At the r²SCAN level, MgNi₅Ga₂ (No. 139) shows an imaginary dielectric function ε_2 (interband only) at 3 eV of 7.0 and an imaginary dielectric function ε_2 (interband only) at 5 eV of 11.
According to r²SCAN, Mg₂HfPd₃ (No. 123) has an imaginary dielectric function ε_2 (interband only) at 3 eV of 7.3 and an imaginary dielectric function ε_2 (interband only) at 5 eV of 8.0.